A (101) slab of tetragonal HfO2 (P4_2/nmc) (top layer O, then O and 2 Hf, from the bulk band edges) was studied in r2SCAN meta-GGA, where its ionization energy equals 7.5 eV. Within r2SCAN+rVV10, a (011) slab of monoclinic InSbS4 (P2/m) (top layer half a plane of Sb, then 2 S, from the bulk band edges) is found to have an ionization energy of 5.8 eV. Within r2SCAN+rVV10, a (001) slab of monoclinic AsSe2 (C2) (top layer Se, then AsSe, from the bulk band edges) is found to have an ionization energy of 5.2 eV. Within r2SCAN meta-GGA, a (011) slab of orthorhombic Mg7Ba6F26 (Immm) (top layer BaF2, then F, BaF2 and Mg, from the bulk band edges) is found to have an ionization energy of 7.4 eV. Within r2SCAN+U, the (110) surface of inverse trirutile Cr2WO6 (P42/mnm) (ending in 3 O over Cr4W2O6, from the bulk band edges) is found to have an ionization energy of 7.2 eV. A (100) slab of monoclinic CuTh2P3O12 (C2/c) (top layer half a plane of O, then P, from the bulk band edges) was studied in HSE06 hybrid DFT, where its ionization energy equals 6.6 eV. Within HSE06 hybrid DFT, the (101) surface of CaNiP2O7 (P-1) (ending in O over Ni, from the bulk band edges) is found to have an ionization energy of 8.7 eV. The (101) surface of orthorhombic Sr2Si (Pnma) (ending in Sr over SrSi, from the bulk band edges) was studied in HSE06 hybrid DFT, where its ionization energy equals 2.6 eV.